DFT results

We ran DFT-PBE on Ti8C5 in R-3m (biaxially strained by +1% in the (0001) plane) and found that its density of states within about 0.4 eV of the Fermi level is 0.495 states/eV per atom.